First-principles data

gaseous RhCp(C4H6), name: (butadiene)(cyclopentadienyl)rhodium by G0W0@ωB97X-D3(BJ)//ωB97X-D3(BJ) (remark: not checked against measurements) => EB of occupied level 19 (numbered from the HOMO, degenerate levels grouped) 25.4 eV, EB of occupied level 20 (numbered from the HOMO, degenerate levels grouped) 26.9 eV